Simulation summary

monoclinic Ga$_{2}$O$_{3}$, pair made of a nitrogen atom occupying an oxygen lattice site and a lithium atom occupying a gallium lattice site (NO–LiGa), charge 0, spin 1/2, on the O site with 3 Ga at a mean 1.91 Å and the Ga site with 6 O at a mean 2.00 Å, about C1 symmetry, nucleus: Ga with 3 O at 1.80 to 1.85 Å and 1 N at 1.94 Å, 1.94 Å from the atom with the most spin / r2SCAN on HSE06 geometries (remark: the isotropic part lacks core polarization; in a test radical the isotropic part was over 25% off the all-electron value) / ⁶⁹Ga isotropic hyperfine coupling: -108 MHz / dipolar hyperfine coupling T(⁶⁹Ga) (A∥ = A$_{iso}$ + 2T): 3.61 MHz
wurtzite GaN, pair made of a magnesium atom occupying a gallium lattice site and a fluorine atom occupying a nitrogen lattice site (MgGa–FN), charge 0, spin 1/2, about C1 symmetry, nucleus: Ga with 3 N at 1.95 to 1.96 Å, with the most spin / r2SCAN on HSE06 geometries (remark: this charge is never the stable one; the isotropic part lacks core polarization; in a test radical the isotropic part was over 25% off the all-electron value) / ⁶⁹Ga isotropic hyperfine coupling: 2120 MHz / dipolar hyperfine coupling T(⁶⁹Ga) (A∥ = A$_{iso}$ + 2T): 91.8 MHz
zinc-blende GaP, pair made of a hydrogen interstitial and a zinc atom occupying a gallium lattice site (H$_\text{i}$–Zn$_\text{Ga}$), charge -1, spin 1/2, about Cs symmetry, nucleus: Ga with 4 P at 2.36 Å, 3.89 Å from the atom with the most spin / DD-PBE0 on HSE06 geometries (remark: this charge is never the stable one; the isotropic part lacks core polarization) / ⁶⁹Ga isotropic hyperfine coupling: 96.0 MHz / dipolar hyperfine coupling T(⁶⁹Ga) (A∥ = A$_{iso}$ + 2T): 4.20 MHz
zinc-blende GaAs (F-43m), Ga on As's site next to Ga on As's site, charge -1, spin 1/2, about C1 symmetry, nucleus: Ga with 4 As at 2.44 to 2.46 Å, 6.13 Å from the atom with the most spin / DD-PBE0 on HSE06 geometries (remark: sensitive to the k-mesh; the isotropic part lacks core polarization) / ⁶⁹Ga isotropic hyperfine coupling: 51.8 MHz / dipolar hyperfine coupling T(⁶⁹Ga) (A∥ = A$_{iso}$ + 2T): 10.3 MHz
corundum (Al$_{2}$O$_{3}$), pair made of a hydrogen interstitial and a gallium atom occupying an aluminum lattice site (H$_\text{i}$–Ga$_\text{Al}$), charge 0, spin 1/2, about C3 symmetry, nucleus: Ga with 1 H at 1.86 Å and 6 O at 1.93 to 2.05 Å, part of the defect, 1.86 Å from the atom with the most spin / r2SCAN on HSE06 geometries (remark: this charge is never the stable one; the isotropic part lacks core polarization; in a test radical the isotropic part was over 25% off the all-electron value) / ⁶⁹Ga isotropic hyperfine coupling: -122 MHz / dipolar hyperfine coupling T(⁶⁹Ga) (A∥ = A$_{iso}$ + 2T): 12.2 MHz